Simulation summary

formula & space group & system & theory & remark & result \\
\hline
the aqueous cleavage of the Si-N bond of Si(NH2)2(OH)-NHSiH3 (a cluster model of silicon nitride) by water (helped by NH4⁺) & - & 3 further explicit waters, etchant at 1 mol/L, an alternative to the lowest path found, associative path & LC-ωPBE-D3(BJ)/SMD//B3LYP-D4 & this method missed its lab check; a structure keeps a stray imaginary mode; ωB97M-V's Si-N barriers are far below those from measured etch rates & Gibbs free energy barrier at 25 °C (largest rise from the reactants or any preceding minimum) 44.2 kJ mol⁻¹ \\
oxygen vacancy near the a-SiO2/a-InGaZnO4 interface (model 2) & - & 0.5 Å into the amorphous SiO2 from interface 2, total charge +2, reaction: H in the O vacancy + H on a nearby anion → the vacancy + H2 & r²SCAN + harmonic transition-state theory & one path at one site in one model; the reactants have a lower arrangement; only H's modes are counted; no tunnelling; not checked against measurements & k_H/k_D for the forward reaction at 125 °C 2.9; k_H/k_D for the forward reaction at 400 °C 2.0 \\
antipolar orthorhombic (Pbca) HfO2 & - & clamped to the polar phase's (011) plane at 0% biaxial strain, in its own lowest orientation & DFT (LDA) & not checked against measurements & relative energy with respect to the ferroelectric Pca2_1 film -18.3 meV per formula unit \\
surface reaction CC(C)O_ads → CCO_ads + C_ads over Ru(10-15) & - & - & harmonic transition-state theory on RPBE//rev-vdW-DF2 & - & log10(k_f/s⁻¹) at 200 °C 5.3; log10(k_f/s⁻¹) at 300 °C 6.7; log10(k_f/s⁻¹) at 400 °C 7.8; common logarithm of the rate constant of the back reaction in s⁻¹ per site, at 300 °C and unit coverages -0.6 \\
Co(OAc)(g) + e⁻ → Co(g) + OAc⁻(g) & - & - & ωB97M-V//ωB97X-D3(BJ) & not checked against measurements & 0 K thermochemical threshold energy 0.87 eV \\
D513 Ni2Al3(11-20) / 7.4 Cl atoms per nm² / D513 Ni2Al3(11-20) junction & - & sequence from the lowest layer up, close-packed atomic rows parallel to each other & DFT-r2SCAN & an idealized interface; a lower structure may exist & mean net atomic charge of interlayer Cl (Bader analysis) -0.95 e; d_min(Cl-Al) 2.25 Å; d_min(Cl-Ni) 3.08 Å \\
elementary step SiH3N(CH3)2* + * → SiH2N(CH3)2* + H* on CoSi2(111) with Si termination & - & - & rev-vdW-DF2 & not checked against measurements & energy of reaction with all species adsorbed separately -1.11 eV \\
HfRhGe & Pnma & r2SCAN-optimized geometry with lattice parameters b < a < c & DFT-HSE06 & - & ρ₀λ product along a (constant mean free path approximation) 22.3 ×10⁻¹⁶ Ω m²; ρ₀λ product along b (constant mean free path approximation) 15.6 ×10⁻¹⁶ Ω m²; ρ₀λ product along c (constant mean free path approximation) 14.3 ×10⁻¹⁶ Ω m²; resistivity-mean free path product ρλ in the constant-λ approximation (from the orientationally averaged conductivity) 16.8 ×10⁻¹⁶ Ω m² \\
Si(111) with every top Si atom bearing a single H & - & etch step (*Si)GeCl3 + HF(g) → *SiH + GeCl3F(g) (HF breaking the last Ge-Si back bond), A = 1.15 nm² per surface cell & r²SCAN+rVV10 & - & germanium-fluorine distance in the transition-state geometry, for the bond that forms 1.97 Å; silicon-hydrogen distance in the transition-state geometry, for the bond that forms 1.72 Å; fluorine-hydrogen distance in the transition-state geometry, for the bond that breaks 1.34 Å; germanium-silicon distance in the transition-state geometry, for the bond that breaks 2.82 Å; lower bound for the TS imaginary mode (magnitude) 958 cm^-1 \\
amorphous Si46N32C26H28 (SiCN:H, [H] = 21 at.%) & - & one Kr atom, migration saddle point at a single cell's bottleneck, within a ring of 8 Si, 4 C and 4 N, nearest atom of the unperturbed glass 1.57 Å from the center, Kr–H the shortest contact at 2.20 Å & r²SCAN+rVV10 & the glass is a bond-switching model & highest harmonic frequency of the guest (host atoms fixed) 210 cm^-1; 2nd highest harmonic eigenfrequency of the guest with the glass immobilised 110 cm^-1 \\
amorphous-phase Ga2O3 & - & O atom (bonded to 3 Ga at 1.82 to 2.00 Å), pristine structure from quench run 2 & HSE06 on r²SCAN geometries & such values missed their lab check; a learned potential made the glass & C_Q (e²qQ/h) of ¹⁷O 6.14 MHz \\
substitutional chlorine impurity (Cl_O) in amorphous In-Ga-Zn-O of composition In:Ga:Zn = 4:2:3 & - & O site, d(In–O) = 2.10, 2.11, 2.18 Å in the defect-free cell & DFT-HSE06 & a learned potential made the glass; not checked against measurements; one site in one model; may include the glass's own relaxation; includes a lasting rearrangement of the glass & charge-state transition level (+/−) under the CBM -1.33 eV \\
Al–F bond cleavage in adsorbed Al(CH3CH(CH2)CH3)F to give adsorbed Al(CH3CH(CH2)CH3) and F on Al/Co-terminated CoAl(110) & - & - & optB88-vdW//rev-vdW-DF2 & this method puts whole depositions too far uphill & energy of reaction with all species adsorbed separately 0.56 eV \\
gaseous ZrH2Cl2⁺ & - & doublet, rearranged, cation of: dichlorodihydridozirconium & ωB97X-D3(BJ) & - & Hirshfeld spin population per Cl atom 0.02 \\
wurtzite GaN with In on 16.7% of the cation sites & - & (0001) film at +1% biaxial strain, one quasi-random Ga40In8N48 cell & r²SCAN+rVV10 & - & mean q_B(Ga) 1.66 e; mean q_B(In) 1.57 e; mean q_B(N) -1.64 e \\
Ru2Al3 & I4/mmm & native Al interstitial (Al(i)) & DFT-r2SCAN & not checked against measurements; a lower path may exist; uses lower magnetic states in which it wasn't relaxed & pressure derivative of the migration enthalpy, ∂H_m/∂p, for hops along c 2.0 Å^3; Vineyard attempt frequency along c 2.4 THz; absolute value of the imaginary vibrational frequency at the transition state for the jump along the c axis 3.5 THz \\
organosilicate glass (SiCOH) with two methyl groups to three Si (modelled as Si27C18O45H54) & - & reaction Si-O + NH3 → Si-NH2 + H-O of one molecule with one Si-O bond, at one 1.64 Å bond picked for a low transition state, with the attacked Si bonded to 3 O and 1 C, and the leaving O to 2 Si at an angle of 130° to the bond & transition-state theory on r²SCAN+rVV10 & not checked against measurements; the glass is a bond-switching model; no tunnelling or back reaction & decadic logarithm of the kinetic prefactor in s⁻¹ with the zero-point vibrational term at 900 °C 11.5 \\
reaction Pt(PF3)4* → Pt(PF3)3* + PF3* on Si-terminated PtSi(011) (axes b < a < c) & - & - & r²SCAN+rVV10//rev-vdW-DF2 & the same calculation in rev-vdW-DF2 missed its lab check; DFT didn't follow the whole path & forward activation barrier from the adsorbed reactant 0.34 eV; transition-state level on the energy profile, with the gas-phase reactant as zero -0.31 eV \\
magnesium and silicon co-doped AlN, hexagonal BN-like polymorph with planarity enforced, 12.5% and 12.5% of cation sites respectively & - & zero external stress, random alloy modelled by one Al36Mg6Si6N48 SQS & r²SCAN+rVV10 & - & mean q_B(Al) 2.52 e; mean q_B(Si) 3.16 e; mean q_B(Mg) 1.71 e; mean q_B(N) -2.50 e \\
amorphous In-Ga-Zn oxide (In:Ga:Zn = 3:1:2) & - & O atom (neighbours Zn at 1.88 Å (which has 4 O), Zn at 2.14 Å (4 O), In at 2.16 Å (6 O), In at 2.23 Å (5 O); 2.4 Å from the defect) at interstitial H (charge -1; as H on metal; nearest metals Zn at 1.8 Å, In at 1.9 Å, In at 2.8 Å, Zn at 3.1 Å and Ga at 3.3 Å) & DFT-r2SCAN & such values missed their lab check; a learned potential made the glass; usually not the lowest form at this charge & C_Q (e²qQ/h) of ¹⁷O 2.52 MHz; asymmetry η_Q of the quadrupole coupling tensor 0.43 \\
underdense amorphous InGaZnO4 of density 4.75 g/cm³ & - & Ga atom (bonded to 4 O at 1.82 to 1.95 Å), pristine structure from quench run 6 & r²SCAN with semicore states & such values missed their lab check; a learned potential made the glass & ⁷¹Ga quadrupole coupling C_Q (eQV_zz/h) -25.1 MHz \\
strained Si(001)-2x1:H (+1.5% in-plane, negative for compression) & - & reaction Ge (second layer) + Si (top layer) → Ge (top layer) + Si (second layer) (direct exchange between the top two layers; the two bonded atoms swap places directly, with no adatom or vacancy to help), lateral cell area of 2.44 nm² & RPBE//r²SCAN+rVV10 & not checked against measurements; a bare dimer is flat rather than buckled in some state; on this stretched face a flat dimer may be lower & activation energy 3.51 eV; reverse barrier height E_b,rev 3.41 eV \\
Ga-doped tetragonal (P42/nmc) ZrO2 with Ga on 6.25% of cation sites and compensating vacancies on 1.56% of O sites & - & epitaxially strained to the (111) plane of the polar phase at -3% biaxial strain, in its own lowest-energy orientation, single Zr30Ga2O63 SQS & r²SCAN+rVV10 & the tetragonal cell is distorted, and is tetragonal only on average & mean Born charge of gallium 3.40 e; mean Born charge of zirconium 5.33 e; mean Born charge of oxygen -2.64 e \\
Hf(NMe2)4 adsorbed on Mo(110), with half a layer of O in threefold hollows (2×1) & - & intact molecule, surface coverage 0.89 nm^-2 & rev-vdW-DF2 & partly dissociated, with a bond stretched by over 18%; at best metastable, as a reacted form is lower in r2SCAN+rVV10 & shortest Hf_ads–O_surf bond distance 2.20 Å \\
ZnEt2 adsorbed on diamond(100)-(2×1), with one H on each dimer atom & - & coverage 0.99 per nm², intact & r²SCAN+rVV10 & not checked against measurements & adsorption energy E_ads (negative = exothermic) -0.51 eV \\
Ge-substituted rutile TiO2 (6 Ge_Ti per 8-f.u. cell) & - & one quasi-random cell, stress-free, space group Imm2, the ideal rutile cell's axes a ≤ b, single domain at 0 K and fixed strain & r²SCAN+rVV10 with PBEsol's Born charges and ε∞ & this method missed its lab check; functionals disagree over twofold along one direction; undoped rutile TiO2 comes out much too soft & lowest principal static dielectric constant 17.5; second-largest principal static dielectric constant 26.9; static dielectric constant ε_s (largest principal component) 62.4 \\
antipolar orthorhombic (Pbca) HfO2 with Al on 6.25% of the cation sites and compensating vacancies on 1.56% of the O sites & - & clamped to the polar phase's (111) plane at -1% biaxial strain, in its own lowest orientation, one quasi-random Hf30Al2O63 cell & r²SCAN+rVV10 & - & average effective coordination number of Al 5.8; average length of bonds to Al 1.962 Å; average effective coordination number of Hf 6.7; average length of bonds to Hf 2.120 Å; average effective coordination number of O 3.4; average length of bonds to O 2.107 Å \\
amorphous In-Ga-Zn oxide (In:Ga:Zn = 1:1:2) & - & O atom (neighbours In at 2.12 Å (which has 6 O), Zn at 2.14 Å (5 O), In at 2.16 Å (5 O), Zn at 2.17 Å (5 O)), defect-free, quenched sample 2, 1 eV broadening, energy scale calibrated to ZnO's measured peak & LAK with a full core hole on r²SCAN geometries & such values missed their lab check; a learned potential made the glass & photon energy at which the O K-edge absorption cross section first reaches 0.25 Mb 531.30 eV; O K-edge XAS centroid (528–548 eV) 538.09 eV; position of the 1st of 3 absorption peaks at the O K edge 535.3 eV; O K-edge NEXAFS peak energy (2nd peak out of 3) 538.3 eV; E_peak (O K-edge absorption, peak 3 of 3) 545.3 eV \\
SiGe (F-43m) with P on 3.7% of the Ge sites (8.7×10²⁰ cm⁻³) & - & ordered alloy, periodic array of neutral dopants, at the undoped r2SCAN lattice, no spin-orbit coupling & TASK on r²SCAN geometries & the same calculation in HSE06 missed its lab check & calculated shift in bandgap energy from the undoped to the doped crystal (host-like band edges) -0.037 eV \\
short-circuited TiN(111)/Pca2_1-Hf0.5Zr0.5O2(001)/TiN(111) heterostructure with each electrode terminated by its Ti plane & - & single-domain ordered-alloy slab with 10 cation planes, rock-salt-structured TiN strained to match it, abrupt contacts, P = 0 for cubic fluorite & PBEsol with a finer k-mesh on r²SCAN+rVV10 geometries & the same calculation in HSE06 missed its lab check; the film became distorted at an interface & n-type Schottky barrier with polarisation pointing away from the interface 0.68 eV; electron barrier Φ_e at the interface with positive bound polarization charge 0.42 eV; hole injection barrier at the electrode from which the polarization points away 3.34 eV; hole injection barrier at the electrode to which the polarization points 3.60 eV \\
amorphous SiO2 surface with an OH density of 4.1 nm⁻² & - & reaction O-H* + Ge2H6 → O-GeH2(GeH3)* + H2, 1.45 nm² slab cell, gas phase at 10 Pa & transition-state theory on optB88-vdW//r²SCAN+rVV10 & not checked against measurements; one patch of a glass that a learned potential made; the slab has a lower form & 250 °C desorption rate constant of the gaseous product, as log10(k/s⁻¹) 12.5 \\
dissociation of adsorbed CH2OH into HCHO* and H* on Si-terminated t-WSi2(112) (tetragonal) & - & - & RPBE//rev-vdW-DF2 & - & forward activation barrier from the adsorbed reactant 1.02 eV \\